First-principles data

With r2SCAN, we obtain for orthorhombic Ir1 Ni1 Ta1 [Pnma] a volume of 14.3 Å³ per atom.